First-principles data

* ordered PbSe0.25Te0.75 in Pmmm, neutral Pb monovacancy (site 1 of 3), pure-element reservoirs, 32-atom supercell: PBEsol (remark: doubtful) formation energy 2.12 eV
* TaRhCu2 in I-4m2, neutral Cu monovacancy (site 1 of 2), pure-element reservoirs, 36-atom supercell: PET-MAD-S 1.6 (machine-learned potential) formation energy 1.08 eV
* V6WGe in Pm-3, neutral W vacancy, 32-atom cell, from the pure elements: SevenNet-l3i5 (machine-learned potential) formation energy 2.19 eV
* Hf4IrZn3 in Pmmm, neutral Zn-on-Hf antisite (next to 8 Zn), pure-element reservoirs, 32-atom supercell: HSE06 (remark: doubtful: it includes the strain energy of another functional's geometry) formation energy 0.35 eV